rhombohedral CaAlGaB2O7 in R3c | DFT (r2SCAN) | energy of mixing from CaAl2B2O7 and CaGa2B2O7 in the R-3c structure -1.167 meV/atom
Ca2Al3GaB4O14 in R3 | BEEF-vdW (remark: doubtful: it includes the strain energy of another functional's geometry) | energy of mixing from CaAl2B2O7 and CaGa2B2O7 in the R-3c structure -0.282 meV/atom